Calculated properties

GFN1-xTB (tight binding) gives neutral W on the S site in NbSSe3W (Pmm2, #25) (calculated in a cell of 24 atoms) (remark: doubtful: the cells may differ in a second way, such as a distortion that only some of them made, so their differences needn't come from the stated change) a density of states within about 0.4 eV of the Fermi level of 0.510 states/eV per atom. PBEsol gives AlSc2 (P63/mmc, #194) a density of states within about 0.4 eV of the Fermi level of 1.126 states/eV per atom. optB88-vdW predicts that CGeSi4 (P3m1, #156) has a density of states within about 0.4 eV of the Fermi level of 0.062 states/eV per atom. PBEsol predicts that ordered In0.5Ga0.5Te (Pm, #6) (remark: doubtful) has a density of states within about 0.4 eV of the Fermi level of 0.432 states/eV per atom. PBEsol gives Pb substituting for W in TaWMoN3 (R3) (under +0.75% of biaxial strain in the (0001) plane, 1 in 4) a density of states within about 0.4 eV of the Fermi level of 0.432 states/eV per atom. PBEsol gives B on the Si site in C2SiTa (P3m1, #156) (doped with 11.1% boron) a density of states within about 0.4 eV of the Fermi level of 0.407 states/eV per atom. PBEsol predicts that Br on the Te site (7-fold site) in Rh3Te2 (Cmcm, #63) (doped with 8.33% bromine) has a density of states within about 0.4 eV of the Fermi level of 0.666 states/eV per atom. r²SCAN gives Bi on the Nb site (site 1 of 5) in ordered Ta0.375Nb0.625N (Pm, #6) (1 out of 10) a density of states within about 0.4 eV of the Fermi level of 0.203 states/eV per atom. r²SCAN gives Zn on the Pd site in Cu3Pd (R-3m, #166) (biaxial ε_∥ = -1% on (111), 11.1% Zn) a density of states within about 0.4 eV of the Fermi level of 0.297 states/eV per atom. rev-vdW-DF2 predicts that a neutral vacant Te site (next to 3 Ta) in TaTe4W (P-6m2, #187) (calculated in a cell of 24 atoms) (remark: doubtful) has a density of states within about 0.4 eV of the Fermi level of 0.385 states/eV per atom. LDA predicts that PbCdTe2 (R-3m) has a density of states within about 0.4 eV of the Fermi level of 0.163 states/eV per atom. PBEsol predicts that GaGe16Sn15 (I-43m, #217) (remark: doubtful) has a density of states within about 0.4 eV of the Fermi level of 0.118 states/eV per atom. r²SCAN predicts that Co4LaTb (F-43m, #216) has a density of states within about 0.4 eV of the Fermi level of 1.375 states/eV per atom, a spin polarisation near the Fermi level of -69.98 % and a largest spin moment on one atom of 5.862 μB. PBEsol gives Zn on the Ga site (next to 2 Ga and 10 Pt) in Ga3Pt5 (Cmmm, #65) (1 out of 12) a density of states within about 0.4 eV of the Fermi level of 0.280 states/eV per atom. PBEsol predicts that NaSn5 (P-421m, #113) (remark: doubtful) has a density of states within about 0.4 eV of the Fermi level of 0.246 states/eV per atom. PBEsol gives a neutral vacant Nb site (site 3 of 4) in N8Nb4Ta3V (Cm, #8) (calculated in a cell of 32 atoms) a density of states within about 0.4 eV of the Fermi level of 0.252 states/eV per atom. PBEsol predicts that a neutral vacant Mo site in CMoW (P3m1, #156) (calculated in a cell of 27 atoms) has a density of states within about 0.4 eV of the Fermi level of 0.460 states/eV per atom. LDA gives a neutral Nb-on-C antisite (site 4 of 4) in VTa2NbC4 (Pmm2) (32-atom cell) a density of states within about 0.4 eV of the Fermi level of 0.403 states/eV per atom. RPBE gives TiCrN2 (P-6) a density of states within about 0.4 eV of the Fermi level of 0.414 states/eV per atom, a spin polarisation near the Fermi level of 13.11 % and a largest spin moment on one atom of 0.296 μB. LDA predicts that a neutral vacant Ti site in titanium disulfide (P-3m1, #164) (calculated in a cell of 27 atoms) has a density of states within about 0.4 eV of the Fermi level of 0.370 states/eV per atom. r²SCAN+rVV10 predicts that gray antimony (Sb) (remark: doubtful) has a density of states within about 0.4 eV of the Fermi level of 0.142 states/eV per atom. PBEsol predicts that a neutral Al-on-Ti antisite in TiAl (P-6m2) (36-atom cell) has a density of states within about 0.4 eV of the Fermi level of 0.950 states/eV per atom. r²SCAN gives NbNi2Al (Fm-3m) a density of states within about 0.4 eV of the Fermi level of 0.635 states/eV per atom. PBE predicts that NbO8TaVW (Imm2, #44) has a density of states within about 0.4 eV of the Fermi level of 0.352 states/eV per atom. r²SCAN predicts that a neutral Ga vacancy (3-fold site) in Ga2NAs (P3m1) (36-atom cell) has a density of states within about 0.4 eV of the Fermi level of 0.147 states/eV per atom. PBE predicts that AsIn3PSb (Cmc21, #36) has a density of states within about 0.4 eV of the Fermi level of 0.420 states/eV per atom. vdW-DF-cx gives a neutral Ti vacancy in CsTiF3 (Pm-3m) (40-atom cell) (remark: doubtful) a density of states within about 0.4 eV of the Fermi level of 0.512 states/eV per atom and a spin polarisation near the Fermi level of 99.95 %. PBE+D3(BJ) gives a neutral H interstitial in SSnTe (P3m1, #156) (calculated in a cell of 24 atoms) a density of states within about 0.4 eV of the Fermi level of 0.429 states/eV per atom. PBE gives S on the As site in As2Cu4Sr (R-3m, #166) (1 out of 8) a density of states within about 0.4 eV of the Fermi level of 0.234 states/eV per atom. r²SCAN predicts that a neutral vacant W site in CN2Nb2W (Amm2, #38) (calculated in a cell of 30 atoms) has a density of states within about 0.4 eV of the Fermi level of 0.296 states/eV per atom. WC gives Co2FeNiPt4 (P-4m2, #115) a density of states within about 0.4 eV of the Fermi level of 1.109 states/eV per atom, a spin polarisation near the Fermi level of -41.70 % and a largest spin moment on one atom of 2.938 μB. SCAN predicts that Ni on the Ru site in LaRuSi (P4/nmm, #129) (1 out of 8) has a density of states within about 0.4 eV of the Fermi level of 0.563 states/eV per atom.